Calculated properties

With RPA, on RPBE's structures, we obtain for a (0001)-oriented Pd$_2$BiTe$_2$ surface (No. 194) (sites: 1) an adsorption energy of COOH in the RPA of 0.85 eV.